Simulation summary

1. clean Cu(111) surface, surface Cu atom (bonded to 9 Cu, and to S of the adsorbate; 0.1 Å above the adsorbate-free surface's top heavy atom) beside intact adsorbed H2S, adsorption density 1.14 nm⁻²: r2SCAN on r2SCAN+rVV10 geometries initial-state Bader charge of Cu (no core hole) 0.08 e, Bader charge of Cu with the core hole (hole charge included) 0.59 e